First-principles data

* rhombohedral YBiZrO4Se (space group R3m): HSE06 with spin-orbit coupling Rashba character of the spin texture around the valence band maximum in HSE06 0.00 %
* trigonal TlPb2BiAsF5 (space group P3m1): HSE06 with spin-orbit coupling Rashba character of the spin texture around the valence band maximum in HSE06 100 %